Simulation summary

Crystal; Space group; Case; Theory; Remark; Top optical phonon [cm-1]
TaLaMg2O6; R-3, #148; -; GGA-PBEsol; without LO-TO splitting; 761
Mo8Pd; I4/mmm; on the lattice of Nb8Pd; r²SCAN; without LO-TO splitting; 237
SnCoMg2; P63/mmc, #194; -1% uniaxial strain along [11-20]; SevenNet-0 (machine-learned potential); without LO-TO splitting; 287
ordered Mg0.75Zn0.25Se; Amm2, #38; -1% biaxial strain in the (010) plane; r²SCAN; without LO-TO splitting; 320